| crystal | system | theory | remark | result |
|---|---|---|---|---|
| F/NH-terminated β-Si$_{3}$N$_{4}$(0001) (6.0 F/nm², 6.0 NH/nm²) | etch step (*N)SiF3 + HF(g) + NH3(g) → *NH + NH3(g) + SiF4(g) (HF breaking the last Si-N back bond, with NH3 as the proton's relay; once the site has reacted with 2 HF), simulation cell of 1.50 nm² | transition-state theory on r2SCAN+rVV10 | this method missed its lab check on barriers | decimal logarithm of the rate constant for barrier crossing from an intermediate, k in s⁻¹, 25 °C -3.2; decimal logarithm of the rate constant for barrier crossing from an intermediate, k in s⁻¹, 250 °C 3.7; decimal logarithm of the rate constant for barrier crossing from an intermediate, k in s⁻¹, 600 °C 7.5 |
| (101) face of α-cristobalite (SiO$_{2}$) bearing 4.9 single silanols (≡Si–OH) per square nanometre | reaction OH* + EtOH → OEt* + H2O (surface group's replacement), in-plane supercell area of 1.63 nm² | transition-state theory on r2SCAN+rVV10 | not checked against measurements | log10 of the rate constant (s⁻¹) for reaction from the adsorbed state at 300 °C 0.0; log10 of the rate constant (s⁻¹) for reaction from the adsorbed state at 400 °C 1.8 |